DFT results

crystal, case, method, remark, result
Si(100)-2×1 with the dangling bond of every dimer atom saturated by one H, "etch step (*Si)2(*SiH)Si(NH2) + H2O(g) → (*Si)2Si(NH2)(OH) + *SiH2 (H2O breaking the Si-Si dimer bond), simulation box with 1.18 nm² in-plane area", transition-state theory on HSE06-D3(BJ)//r2SCAN+rVV10 with a ωB97M-V cluster correction, r2SCAN+rVV10 missed its lab check on barriers, log10 of the reaction rate per free site in s⁻¹ from the gas phase at 1 Torr and 25 °C -16.3; log10 of the reaction rate per free site in s⁻¹ from the gas phase at 1 Torr and 250 °C -8.5; log10 of the reaction rate per free site in s⁻¹ from the gas phase at 1 Torr and 600 °C -4.2; log10 of the elementary-step rate constant in s⁻¹ from the adsorbed state at T = 25 °C -10.1; log10 of the elementary-step rate constant in s⁻¹ from the adsorbed state at T = 250 °C -0.6
SiO2(101) surface (α-cristobalite) bearing 4.9 OH/nm² as single silanols, "reaction O-SiMe3* + NH3 → O-H* + SiMe3(NH2) (inhibitor's displacement; following O-H* + SiMe3(NMe2) → O-SiMe3* + HNMe2; the grafted Si is bonded to one O of the surface), slab model with a 1.63 nm² lateral cell", transition-state theory on RPBE//r2SCAN+rVV10, not checked against measurements; a higher saddle may lie on the way, log10 of the reaction rate per free site in s⁻¹ from the gas at 1 Torr and 100 °C -21.0; log10 of the reaction rate per free site in s⁻¹ from the gas at 1 Torr and 200 °C -16.3; log10 of the reaction rate per free site in s⁻¹ from the gas at 1 Torr and 300 °C -13.2; log10 of the reaction rate per free site in s⁻¹ from the gas at 1 Torr and 400 °C -11.0; log10 k_ads→TS (k in s⁻¹) at 100 °C -14.0; log10 k_ads→TS (k in s⁻¹) at 200 °C -8.6